Simulation summary

We ran r²SCAN molecular dynamics on one impact of a neutral 5 eV H atom on dimerized Si(100) (2×1) with a single F chemisorbed on every dimer atom (incident along the normal, aimed at a point 0.1 Å from the highest Si atom, on a line that passes 0.59 Å from F 1.5 Å above the top and 0.10 Å from Si at the top, slab at 0 K) (remark: the total energy wasn't well conserved; one trajectory, not a mean) and found that its highest single-atom silicon recoil energy in the target is 0.25 eV and its highest single-atom fluorine recoil energy in the target is 0.45 eV.